[PBEsol] substitutional O on the N site in the TiN(111)/m-HfO2(001)/TiN(111) metal–insulator–metal stack, 3.5 Å deep in the electrode from interface 1, site with 6 Ti nearest neighbours, areal density 6.3×10¹³ cm⁻² (remark: one site in one model): net Bader charge of the O atom = -1.39 e